Computed values

compound  symmetry  system  theory  remark  mean electron mass [electron masses]
AlGaSb2  Cm, monoclinic  +2.25% shear strain between [100] and [010]  RPBE  doubtful  0.04
AlN  P63/mmc  -  MS2  -  0.30
BaO2Pb  P4/mmm, tetragonal  -  WC  -  0.19
orthorhombic O3SnSr  Pnma, orthorhombic  -1% uniaxial strain along [010]  GGA-PBE  -  0.40
LiSbZn  P6_3mc, hexagonal  +2.4% uniaxial strain along [010]  GLLB-SC  doubtful  0.32
NaBiO3  R3c  -  LDA  -  0.58
Cs2O3Pb  Cmc2_1, orthorhombic  at 4 GPa  GGA-PBEsol  -  0.45
O4SiTi  P2, monoclinic  +1% biaxial strain in the (010) plane  LDA  doubtful  6.05
Bi2Li3Na3  P3m1, trigonal  -  r²SCAN  -  0.08
SnSiO4  Cmmm  +4.5% shear strain between [010] and [100]  GGA-PBEsol  -  0.27
Al2AsGa2P3  Fmm2, orthorhombic  +1% uniaxial strain along [010]  PBEsol+D3(BJ)  -  0.18
Al2GaNP2  Imm2, orthorhombic  -  vdW-DF  -  0.20
LaLuY2O6  Pm  -1% uniaxial strain along [010]  LAK  -  1.22
Sr2TiSnO6  I4/m  on the lattice of Sr2HfSnO6  GGA-PBEsol  -  0.54
KMgN2Y  P-4m2, tetragonal  at 3 GPa  revPBE+SOC  -  0.34
In4GaP5  Imm2  +1.5% uniaxial strain along [001]  GGA-PBEsol  -  0.05